Calculated properties

r²SCAN run on ZrIrGe (Pnma) finished: ρ = 11.75 g/cm^3, decomposition energy ΔEd (compound minus competing phases) = -96 meV/atom, cohesive energy per atom = 6.53 eV atom⁻¹, N(EF) = 0.58 per eV per atom